We ran EV93 on Co2FeCr (C2/m) and found that its density of states N(E) averaged over approximately E_F ± 0.4 eV is 1.288 states/eV per atom. When Si substituting for Bi in Bi2ZnZr3Hf3 (P31m) (on 1 of 12 sublattice sites) is calculated with DFT-r2SCAN, the density of states N(E) averaged over approximately E_F ± 0.4 eV is 0.574 states/eV per atom.